Computed values

Si0.5Ge0.5(100)-(2×1) with one F per dimer atom, etch step F2(g) → F (on a further Si) + F (on its neighbour Ge and a further Si), with the surface's Ge-Si parted (the first reaction of F2 near the Ge-Ge back bond of (*Ge)GeF3; once the site has reacted with 2 F2), 1.22 nm² cell by RPBE//r2SCAN+rVV10 (remark: r2SCAN+rVV10 missed its lab check on barriers; another bond may react more easily; one random arrangement of the alloy; the saddle may be that of another motion) => intrinsic activation energy (relative to the adsorbed reactant) -0.04 eV, ΔETS (relative to the separated reactants) 0.28 eV, reverse activation barrier, Ea,rev 5.16 eV, Ea,overall (largest rise from any state to a later one) 0.32 eV